DFT results

Compound & Symmetry & System & Method & Atomic volume [Å³/atom] \\
\hline
Sb$_3$TeS & P2/m & 1:1 superlattice & DFT-r2SCAN & 29.8 \\
BaLi2Ga & R-3m & - & DFT-PBEsol & 25.9 \\